Computed values

Compound; Space group; System; Method; Remark; Result
Mo(CO)₅* → Mo(CO)₄* + CO* on the Si-terminated (101̄1) surface of hexagonal MoSi₂; -; -; harmonic transition-state theory on optB88-vdW//rev-vdW-DF2; "the same calculation in rev-vdW-DF2 missed its lab check on barriers; the surface itself rearranges"; "log10 of the forward rate constant in s⁻¹ (200 °C) 9.8; log10 of the forward rate constant in s⁻¹ (300 °C) 10.4; log10 of the forward rate constant in s⁻¹ (400 °C) 10.9"
amorphous InGaZnO4; -; "In atom (bonded to 6 O; 3.92 Å from the defect) at an O vacancy holding one H (charge +1; as H on metal; the missing O was bonded to 1 In, 1 Ga and 1 Zn; nearest metals Ga at 1.7 Å, Zn at 2.1 Å, In at 2.3 Å, Zn at 2.8 Å and Zn at 3.0 Å)"; HSE06 on r²SCAN geometries; "such values missed their lab check, which had only other elements; a learned potential made the glass"; quadrupole coupling C_Q of ¹¹⁵In -211 MHz
the transition state for diffusion of B into the Al/Sc-terminated Al3Sc(111) surface; -; 1.1 B atoms/nm², between its most stable site on the surface and that up to 2.15 Å deep; rev-vdW-DF2; -; "largest displacement of a host atom 1.27 Å; strain energy of the host lattice 1.09 eV"
gas-phase dissociative ionization e⁻ + Mo(EtCp) → Mo⁺ + EtCp + 2 e⁻; -; -; r²SCAN-D4//ωB97X-D3(BJ); not checked against measurements; thermochemical threshold energy at 0 K 9.47 eV
W adatom on Si/W-terminated W5Si3-type W5Si3(101); -; ideal bulk termination; PBEsol; "the same calculation in r2SCAN missed its lab check on pure metals' adatoms; its lowest form is W on Si's site plus Si adatom; a lower path may exist; another, rearranged cut of this plane is lower; this ideal face wouldn't be stable in equilibrium; the path runs obliquely to this direction"; "migration barrier counted from the lowest metastable state on its path (across [-1-11]) 1.91 eV; saddle-point energy relative to the unreconstructed defect (across [-1-11]) 1.91 eV"
gaseous AuBr; -; name: gold monobromide; ωB97X-D3(BJ); -; Au-Br distance 2.351 Å
the reactant complex of the gas-phase reaction Ru(chd)(CO)2 + Si(OH)3(Si(OH)3) → Ru(Si(OH)3)2(chd)(CO)2; -; "singlet; second reactant: a molecular model of an oxygen vacancy, which is an Si-Si bond; surface modeled: silica; chd: 1,3-cyclohexadiene"; ωB97M-V//ωB97X-D3(BJ); not checked against measurements; enthalpy at 298 K relative to the separated reactants -75.7 kJ/mol
NH₂ adsorbed on the clean Cu(100) surface; -; not dissociated, surface concentration 0.99E14 cm-2; r²SCAN+rVV10; -; "deformation energy of the surface 0.13 eV; deformation energy of the adsorbate 0.02 eV; interaction energy of the deformed adsorbate and surface -3.02 eV; nonlocal dispersion term of the adsorption energy -0.14 eV; zero-point energy change on adsorption 0.19 eV; highest harmonic wavenumber of the adsorbate 3545 cm-1"
gas-phase reaction WO2Cl2 + HF → WO2FCl + HCl; -; -; ωB97M(2)//PBE0-D3(BJ); "not checked against measurements; the barrier from the reactants' complex may be much higher"; activation enthalpy at 298 K (one step, from separated reactants) 40.7 kJ/mol
amorphous organosilicate dielectric (SiCOH) with a CH₂ bridge fraction of 0.25 (model composition Si₃₂C₁₆O₄₈H₃₂); -; one H2 molecule, one cell's permeation bottleneck, transition state, inside a 9 Si/1 C/8 O ring, center 2.17 Å from the nearest original glass atom position, tightest contact 2.06 Å from H to H; r²SCAN+rVV10; the glass is a bond-switching model; "harmonic wavenumber of the guest with the glass held still (highest mode) 4460 cm-1; harmonic wavenumber of the guest with the glass held still (2nd highest mode) 730 cm-1; harmonic wavenumber of the guest with the glass held still (3rd highest mode) 500 cm-1; harmonic wavenumber of the guest with the glass held still (4th highest mode) 460 cm-1; harmonic wavenumber of the guest with the glass held still (5th highest mode) 260 cm-1"
vacancy-compensated La-doped HfO₂ (monoclinic, P21/c) with 6.25% La on cation sites and 1.56% vacancies on O sites; -; stress-free, Hf₃₀La₂O₆₃ SQS supercell, one configuration; PBEsol; not checked against measurements; "shortest edge of the pseudocubic cell 5.121 Å; middle edge of the pseudocubic cell 5.217 Å; longest edge of the pseudocubic cell 5.286 Å"
amorphous In-Ga-O with In:Ga = 2:1; -; "Ga atom (bonded to 4 O; 3.48 Å from the defect) at an O vacancy (charge +2; the missing O was bonded to 1 In and 2 Ga; nearest metals Ga at 2.3 Å, Ga at 2.4 Å, In at 2.4 Å, Ga at 3.1 Å and Ga at 3.1 Å)"; HSE06 on r²SCAN geometries; "such values missed their lab check; a learned potential made the glass; the structure isn't a minimum in HSE06; includes a lasting rearrangement of the glass"; quadrupole coupling C_Q of ⁷¹Ga 19.3 MHz
inward diffusion of F at the Al-terminated γ-TiAl(110) surface; -; indices of the four-atom cell, 1.5 F atoms/nm², from its most stable site up to 2.15 Å deep to that 2.15 to 5 Å deep; BEEF-vdW on rescaled rev-vdW-DF2 geometries; not checked against measurements; overall barrier (without zero-point energy) 0.60 eV
amorphous In-Ga-Zn-O (In:Ga:Zn = 4:1:1); -; O atom (bonded to 3 In at 2.09 to 2.16 Å), undefected host, quenched structure no. 1; HSE06 on r²SCAN geometries; "such values missed their lab check; a learned potential made the glass"; quadrupole coupling C_Q of ¹⁷O 2.79 MHz
the gas-phase dissociative electron attachment e⁻ + CH3CHF → C2H3F + H⁻; -; parent molecule: 1-fluoroethyl radical; PBE0-D3(BJ)//ωB97X-D3(BJ); not checked against measurements; thermochemical threshold energy at 0 K 1.07 eV
12.5 cat.% Y + 6.25 cat.% Ce co-doped tetragonal HfO₂ (P42/nmc) with compensating O vacancies on 3.12% of O sites; -; stress-free, Hf₂₆Y₄Ce₂O₆₂ SQS supercell, one configuration; r²SCAN+rVV10; the tetragonal cell is distorted, and is tetragonal only on average; "shortest edge of the pseudocubic cell 5.118 Å; middle edge of the pseudocubic cell 5.119 Å; longest edge of the pseudocubic cell 5.174 Å"
gaseous Mo(CO)(NO); -; name: carbonyl(nitrosyl)molybdenum; ωB97M-V//ωB97X-D3(BJ); "not checked against measurements; the double hybrid and the other functionals disagree; spin-contaminated; not a one-electron transition, so may not be a spectrum's first strong band"; anion vertical detachment energy 1.20 eV
zinc blende Si₀.₅Ge₀.₅; -; point defect Mnᵢ, chemically ordered alloy, most stable configuration at every charge state; HSE06; not checked against measurements; "transition level above valence band (+2/+1) 0.38 eV; pressure coefficient of the transition level's height above the valence band (+2/+1) -27 meV/GPa; pressure coefficient of the transition level's depth below the conduction band (+2/+1) 9 meV/GPa"
clean tungsten (110) surface; -; "reaction WCl5 → WCl4* + Cl* at a full inhibitor layer of butanethiol (bound by BuSH → C4H9* + S* + ½ H2; 2.7 per nm²), 1.48 nm² supercell, gas pressure 10 Pa"; transition-state theory on optB88-vdW//r²SCAN+rVV10; "not checked against measurements; from a constrained structure, not a true saddle; the adsorbed precursor is ionized, so this holds only at about one per cell; the inhibitors move aside, over an unknown barrier; the rate leaves out the wait in a deeper state, so may be far too fast; the top may be a constrained point on the way into the layer; with estimated vibrations"; "Arrhenius activation energy of the reaction from the adsorbed state (400 °C) 0.39 eV; log10 of the rate constant of the reaction from the adsorbed state in s⁻¹ (400 °C) 9.3; log10 of the forward rate per site in s⁻¹, ignoring the reverse reaction (400 °C) 4.0"
tetragonal (P42/nmc) ZrO2 with La on 12.5% of the cation sites and Nb on 12.5% of the cation sites; -; stress-free, one quasi-random Zr24La4Nb4O64 cell; r²SCAN+rVV10; the tetragonal cell is distorted, and is tetragonal only on average; "mean Bader charge of La 2.16 e; mean Bader charge of Zr 2.69 e; mean Bader charge of Nb 2.82 e; mean Bader charge of O -1.32 e"
α-cristobalite SiO₂(101) with 4.9 Q3 silanols (single Si-OH) per nm²; -; "reaction O-Co(C5H5)* + H2O + H2O → O-Co(OH)* + CpH + H2O (co-reactant's ligand exchange; following O-H* + CoCp2 → O-Co(C5H5)* + CpH; the grafted Co is bonded to one O and one OH of the surface), 1.63 nm² surface cell"; r²SCAN+rVV10; "not checked against measurements; the reference surface isn't in its lowest form; the reference surface relaxed to a lower form"; "co-adsorption energy of both molecules before reaction (negative if bound) -1.58 eV; reaction energy (from the separated reactants to the separated products) 0.55 eV; reaction energy (from the separated reactants to the adsorbed products, before desorption) -1.14 eV; desorption energy of both gaseous products 1.69 eV"
diamond cubic Si; Fd-3m; In on Si's site next to interstitial Cu, in its lowest form at each charge; r²SCAN; -; "lowest principal value of the elastic dipole (positive if it expands the crystal) (charge 0) 9.4 eV; middle principal value of the elastic dipole (positive if it expands the crystal) (charge 0) 10.2 eV; highest principal value of the elastic dipole (positive if it expands the crystal) (charge 0) 10.3 eV"
Al on Ti's site in a stack of monoclinic HfO2(010) between TiN(001) electrodes with 3.7 more O per nm²; -; in the electrode's outer plane at interface 1, at a site bonded to 5 N + 1 O, 9.4×10¹³ per cm²; HSE06; one site in one model; Bader charge of the Al atom 2.53 e
NH₃/IrSi(011), Si-terminated, axes b < a < c; -; -; detailed balance with unit sticking on optB88-vdW//rev-vdW-DF2; the same calculation in rev-vdW-DF2 missed its lab check on binding energies; "log10 of the desorption rate constant in s⁻¹ (200 °C) 3.8; log10 of the desorption rate constant in s⁻¹ (300 °C) 5.8; log10 of the desorption rate constant in s⁻¹ (400 °C) 7.1"